First-principles data

With transition-state theory on optB88-vdW//r²SCAN+rVV10, we obtain for tetrakis(dimethylamido)hafnium adsorbed on a full inhibitor layer of trimethoxy(propyl)silane (bound by Si(nPr)(OMe)3 → SiC6H15O3* + ½ H2; 1.9 per nm²) on clean Ru(0001) surface (supercell area 1.57 nm², p_gas = 10 Pa) (remark: not checked against measurements; with estimated vibrations) a log10 of the equilibrium fractional coverage by the intact molecule at 250 °C, ignoring reactions of -6.9.